Simulation summary

formula  system  functional  remark  result
O interstitial at the asymmetric Σ75 (3 -4 0)/(2 -11 10) grain boundary in bcc Mo (52.2°)  stability rank 58 (of 142 sites, from the most stable down) by ML interatomic potential, 0.67 solute atoms per nm² of area  DFT-r2SCAN  not checked against measurements; it moved off that site as it relaxed  ΔE_seg (reference: solute at its most stable site in bulk Mo, negative = favourable) -2.24 eV
bare NiSi(010), in the setting Pnma, whose b is the shortest axis  surface Ni atom (bonded to 4 Si, and to N of the adsorbate; level with the adsorbate-free surface's top heavy atom) beside reacted NF3 (split into N (on Ni and Si) and 3 × F (on Si)), coverage 0.89 per nm²  r²SCAN ΔSCF on r²SCAN+rVV10 geometries  its lab check passed, but had no case like this; the thin slab distorts; the surface is metastable, as it has a lower form; other products may be lower  Ni 2p3/2 binding energy shift relative to the substrate peak -1.03 eV; Ni 2p3/2 initial-state shift vs. the substrate line -0.81 eV; final-state (screening) contribution to the Ni 2p3/2 binding energy shift from the substrate line -0.22 eV